Computed values

Crystal; Symmetry; System; Method; Remark; Result; experimental value
a vacancy of Pt in free-standing monolayer 1T-PtSe2; -; -; rev-vdW-DF2; "depends on the cell's size; such values missed their lab check"; "transition level above valence band (+1/0) 0.14 eV; transition level below conduction band (+1/0) 1.16 eV; transition level relative to the vacuum level (+1/0) -5.72 eV"; -
α-germanium telluride; R3m; Sn substituting for Te (Sn_Te); HSE; "spin-orbit coupling matters here, and is left out; may be too deep; a charge may not be stable; this method missed its lab check"; "transition level above valence band (0/-1) 0.02 eV; transition level below conduction band (0/-1) 0.71 eV; transition level above valence band (-1/-2) 0.02 eV; transition level below conduction band (-1/-2) 0.71 eV"; -
isolated Cu atom dissolved in sp²-bonded a-BN; -; mean over cells' lowest sites; DD-PBE0 on r2SCAN geometries; "not checked against measurements; the glass is a bond-switching model; the guest binds to a flaw of the glass in some cells; a charge between them is left out, as it didn't stay on the guest"; transition level above valence band (+1/-1) 2.80 eV; -
rutile GeO2; P42/mnm; interstitial P; HSE; "a lower state may be missing; an unsure finite-size correction; the host's gap may be too narrow; this method missed its lab check"; "transition level above valence band (+5/+3) 2.16 eV; transition level below conduction band (+5/+3) 1.65 eV"; -
zinc-blende InP; F-43m; Si on In's site; HSE06 + a hydrogenic model with r2SCAN's band mass; this method missed its lab check; "transition level above valence band (+1/0) 1.42 eV; transition level below conduction band (+1/0) 0.00 eV"; InP (F-43m): defect level below the conduction band 7 meV (for Si, donor, In site)
O-site N dopant in amorphous InGaZnO (In/Ga/Zn = 2/3/1); -; at an O site originally bonded to Ga at 1.83 Å, In at 2.01 Å, In at 2.33 Å; HSE; "a learned potential made the glass; not checked against measurements, and a related check on crystals missed; one site in one model"; transition level above valence band (+1/-1) 1.69 eV; -
a vacancy of S beside a vacancy of S in the same plane in free-standing monolayer MoSSe (Janus 2H); -; -; r2SCAN+rVV10 + SOC; "the same atoms are lower as another defect; such values missed their lab check"; "transition level above valence band (+1/0) -0.13 eV; transition level below conduction band (+1/0) 1.73 eV; transition level relative to the vacuum level (+1/0) -5.95 eV; transition level above valence band (0/-1) 1.36 eV; transition level below conduction band (0/-1) 0.24 eV; transition level relative to the vacuum level (0/-1) -4.46 eV"; -
α-silicon nitride; -; Pt substituting for Si (Pt_Si), on the 6c site with 4 N neighbours at a mean 1.74 Å; r2SCAN with HSE06 band edges; "spin-orbit coupling matters here, and is left out; less sure for a partly filled d or f shell; the host's gap may be too narrow"; "transition level above valence band (-1/-2) 3.79 eV; transition level below conduction band (-1/-2) 2.34 eV"; -
Mn on Hf's site in free-standing monolayer 1T-HfS2; -; -; dielectric-dependent range-separated hybrid r2SCAN; "the defect holds the carrier little better than the perfect sheet does; one charge is never the lowest in HSE06 (negative U); such values missed their lab check"; "transition level above valence band (+1/0) -0.21 eV; transition level below conduction band (+1/0) 3.26 eV; transition level relative to the vacuum level (+1/0) -7.70 eV"; -
a vacancy of O beside a vacancy of O in the same plane in free-standing monolayer SnO; -; -; HSE; such values missed their lab check; "transition level above valence band (-1/-2) 3.29 eV; transition level below conduction band (-1/-2) 0.70 eV; transition level relative to the vacuum level (-1/-2) -2.81 eV"; -
3C-silicon carbide; -; O substituting for C paired with a C vacancy defect (O_C–Vac_C), in its lowest form at each charge; HSE; not checked against measurements; "transition level above valence band (+1/0) 1.79 eV; pressure coefficient of the transition level's height above the valence band (+1/0) 5 meV/GPa; pressure coefficient of the transition level's depth below the conduction band (+1/0) -7 meV/GPa"; -
wurtzite aluminum nitride; P6_3mc; Si substituting for N (Si_N), net spin 1 μB at charge +4 and 2 μB at charge +3; DD-r2SCAN; "it has rearranged away from the named sites; one charge is never the lowest (negative U); an unsure charge correction"; "transition level above valence band (+4/+3) 1.52 eV; transition level below conduction band (+4/+3) 5.13 eV"; -
2H-tungsten disulfide; P6_3/mmc; Cl in an interstitial position (Cl_i); DD-RSH-CAM; "a lower state may be missing; this method missed its lab check"; "transition level above valence band (+1/-1) 0.38 eV; transition level below conduction band (+1/-1) 1.24 eV"; -
an adatom of Sb on free-standing monolayer GaS; -; -; rev-vdW-DF2; such values missed their lab check; "transition level above valence band (+2/+1) -0.68 eV; transition level below conduction band (+2/+1) 3.11 eV; transition level relative to the vacuum level (+2/+1) -7.13 eV; transition level above valence band (+1/0) 1.06 eV; transition level below conduction band (+1/0) 1.37 eV; transition level relative to the vacuum level (+1/0) -5.39 eV"; -
orthorhombic tantalum(V) nitride; -; Cu substituting for Ta (Cu_Ta), on the 8f site with 6 N neighbours at a mean 2.09 Å; r2SCAN with HSE06 band edges; "less sure for a partly filled d or f shell; this method missed its lab check"; "transition level above valence band (+2/+1) 1.16 eV; transition level below conduction band (+2/+1) 1.11 eV; transition level above valence band (+1/-2) 1.20 eV; transition level below conduction band (+1/-2) 1.07 eV; transition level above valence band (-2/-3) 1.27 eV; transition level below conduction band (-2/-3) 1.00 eV"; -
sinoite (disilicon dinitride oxide); -; oxygen divacancy (Vac_O–Vac_O), in its lowest form at each charge; HSE; "its two charges lie on unlike sites or axes; not checked against measurements"; "transition level above valence band (+2/0) 1.30 eV; pressure coefficient of the transition level's height above the valence band (+2/0) -37 meV/GPa; pressure coefficient of the transition level's depth below the conduction band (+2/0) 95 meV/GPa"; -
C on B's site beside an adatom of H in free-standing monolayer h-BN; -; -; HSE; "the same atoms are lower as another defect; one charge is never the lowest in HSE06 (negative U); such values missed their lab check"; "transition level above valence band (+2/+1) -0.43 eV; transition level relative to the vacuum level (+2/+1) -7.00 eV"; -
IGZO; P2/m; N substituting for O (N_O), with its cations ordered, on the O site with 2 Ga + 2 Zn neighbours at a mean 2.03 Å, net spin 1 μB at charge 0 and 0 μB at charge -1; DD-r2SCAN; -; "transition level above valence band (0/-1) 2.86 eV; transition level below conduction band (0/-1) 1.23 eV"; -
low quartz (silica); -; As substituting for O (As_O), net spin 0 μB at charge +3 and 1 μB at charge +2; HSE; "it has rearranged away from the named sites; an unsure charge correction; a lower state was found"; "transition level above valence band (+3/+2) 1.26 eV; transition level below conduction band (+3/+2) 6.56 eV"; -
O_i in a-In-Zn-O (In:Zn = 2:1); -; at a site where it rests at charge 0 as a peroxide ion, with O bonded to Zn at 2.08 Å, In at 2.18 Å, In at 2.44 Å, and O bonded to In at 2.26 Å, In at 2.27 Å; HSE; "a learned potential made the glass; not checked against measurements, and a related check on crystals missed; one site in one model; includes a lasting rearrangement of the glass"; transition level above valence band (0/-2) 1.15 eV; -
zinc blende boron arsenide; -; B vacancy defect (Vac_B), net spin 1 μB at charge -2 and 0 μB at charge -3; HISS; this method missed its lab check; "transition level above valence band (-2/-3) 1.76 eV; transition level below conduction band (-2/-3) 0.39 eV"; -
rutile titanium dioxide; P4_2/mnm; Ag substituting for Ti (Ag_Ti), net spin 0 μB at charge -1 and 1 μB at charge -2, in a metastable form at charge -2; DD-r2SCAN; "the spin is unsure; depends on the cell's size"; "transition level above valence band (-1/-2) 1.20 eV; transition level below conduction band (-1/-2) 2.28 eV"; -
monoclinic hafnium oxide; -; Re substituting for Hf (Re_Hf), net spin 3 μB at charge -2 and 2 μB at charge -3, in a metastable form at charge -3; HSE; "one charge is never the lowest (negative U); the spin is unsure"; "transition level above valence band (-2/-3) 5.54 eV; transition level below conduction band (-2/-3) 0.18 eV"; -
diamond cubic Si; Fd-3m; H on Si's site; G₀W₀@r2SCAN + r2SCAN relaxation energies; "not converged with the cell's size; not checked against measurements"; "transition level above valence band (+1/0) 0.42 eV; transition level above valence band (0/-1) 1.01 eV"; Si (Fd-3m): defect level below the conduction band 0.16 eV (for H, donor, DLTS), defect level below the conduction band 0.6 eV (for H, acceptor, H0/H- transition, isolated monatomic hydrogen, approximate, capacitance transient)
normal spinel magnesium aluminate; -; Cr substituting for Al (Cr_Al); DD-RSH-CAM; "less sure for a partly filled d or f shell; the host's gap may be too wide; this method missed its lab check"; "transition level above valence band (+1/0) 2.02 eV; transition level below conduction band (+1/0) 7.22 eV; transition level above valence band (0/-1) 7.21 eV; transition level below conduction band (0/-1) 2.03 eV"; -
diamond-cubic Ge; Fd-3m; Ti on Ge's site, net spin 0 μB at charge 0 and 1 μB at charge -1; HISS; this method missed its lab check; "transition level above valence band (0/-1) 0.31 eV; transition level below conduction band (0/-1) 0.76 eV"; Ge (Fd-3m): defect level above the valence band 0.028 eV (for Ti, single acceptor 0/-, substitutional, corrected for Poole-Frenkel effect, DLTS), defect level above the valence band 0.028 eV (for Ti, single acceptor, 0/-, substitutional, corrected for Poole-Frenkel effect, DLTS)
A-type lanthanum oxide; -; Cr substituting for La (Cr_La), in its lowest form at each charge; HSE; not checked against measurements; "transition level above valence band (+1/0) 2.86 eV; pressure coefficient of the transition level's height above the valence band (+1/0) -16 meV/GPa; pressure coefficient of the transition level's depth below the conduction band (+1/0) 21 meV/GPa"; -
N on Se's site in free-standing monolayer GeSe (puckered); -; -; HSE; such values missed their lab check; "transition level above valence band (+1/0) -0.05 eV; transition level below conduction band (+1/0) 1.96 eV; transition level relative to the vacuum level (+1/0) -5.17 eV; transition level above valence band (0/-1) 0.52 eV; transition level below conduction band (0/-1) 1.39 eV; transition level relative to the vacuum level (0/-1) -4.59 eV"; -
wurtzite gallium nitride; -; As in an interstitial position (As_i); DD-RSH-CAM; "a lower state may be missing; this method missed its lab check"; "transition level above valence band (+3/+1) 1.75 eV; transition level below conduction band (+3/+1) 1.89 eV; transition level above valence band (+1/0) 2.29 eV; transition level below conduction band (+1/0) 1.34 eV; transition level above valence band (0/-1) 3.13 eV; transition level below conduction band (0/-1) 0.51 eV"; -
periclase (magnesium oxide); -; N substituting for O (N_O), in its lowest form at each charge; r²SCAN; not checked against measurements; "transition level above valence band (0/-1) 1.76 eV; pressure coefficient of the transition level's height above the valence band (0/-1) 11 meV/GPa; pressure coefficient of the transition level's depth below the conduction band (0/-1) 50 meV/GPa"; -
HZO; Pc; C substituting for O paired with F substituting for O (C_O–F_O), an ordered alloy, in its lowest form at each charge; r²SCAN; "its two charges lie on unlike sites or axes; not checked against measurements"; "transition level above valence band (+1/-1) 2.04 eV; pressure coefficient of the transition level's height above the valence band (+1/-1) 0 meV/GPa; pressure coefficient of the transition level's depth below the conduction band (+1/-1) 13 meV/GPa"; -
sphalerite zinc telluride; -; N in an interstitial position (N_i); G₀W₀@r2SCAN + r2SCAN+rVV10 relaxation energies; "a lower state may be missing; spin-orbit coupling matters here, and is left out; a doubtful quasiparticle; not converged with the cell's size; not checked against measurements"; transition level above valence band (0/-1) 1.14 eV; -